Task: estimate the DFT (r2SCAN) result for Ta5Sb (Cmmm).
Answer: average Bader volume of Ta 17.6 Å^3 and average Bader volume of Sb 22.5 Å^3

Q: What does r²SCAN+U give for Ba2CuUO6 (I4/m)?
A: The average Bader volume of Ba is 22.7 Å^3, the average Bader volume of Cu is 9.4 Å^3, the average Bader volume of U is 13.6 Å^3 and the average Bader volume of O is 13.4 Å^3.

Q: What does r²SCAN+rVV10 give for C7H4OBr2 (P2_1/m)?
A: The average Bader volume of C is 10.0 Å^3, the average Bader volume of H is 5.8 Å^3, the average Bader volume of O is 16.0 Å^3 and the average Bader volume of Br is 32.9 Å^3.

Task: estimate the DFT (r2SCAN) result for MoFe2ZnN (P4/mmm).
Answer: average Bader volume of Mo 14.7 Å^3, average Bader volume of Fe 11.3 Å^3, average Bader volume of Zn 13.9 Å^3 and average Bader volume of N 8.4 Å^3

Q: What does DFT (r2SCAN) give for ZrNiAs2 (P4/nmm)?
A: The average Bader volume of Zr is 13.8 Å^3, the average Bader volume of Ni is 11.7 Å^3 and the average Bader volume of As is 19.8 Å^3.

Q: What does r²SCAN+U+rVV10 give for CrI2F2 (Cmmm)?
A: The average Bader volume of Cr is 9.5 Å^3, the average Bader volume of I is 39.5 Å^3 and the average Bader volume of F is 14.6 Å^3.

Q: What does DFT (r2SCAN) give for RbHSO4 (Pc)?
A: The average Bader volume of Rb is 26.3 Å^3, the average Bader volume of H is 1.4 Å^3, the average Bader volume of S is 3.7 Å^3 and the average Bader volume of O is 17.6 Å^3.

Task: estimate the r²SCAN+rVV10 result for Cd3PI2Cl (Pm).
Answer: average Bader volume of Cd 23.0 Å^3, average Bader volume of P 30.2 Å^3, average Bader volume of I 49.1 Å^3 and average Bader volume of Cl 34.6 Å^3